DFT-HSE06 run on m-hafnium oxide, Os-on-Hf substitution, charge 0, spin 1, about C1 symmetry, nucleus: O with 1 Os at 2.01 Å and 2 Hf at 2.11 to 2.16 Å, 2.01 Å from the atom with the most spin finished: l = 1 component of the spin population in the atom's PAW sphere = 0.053 electrons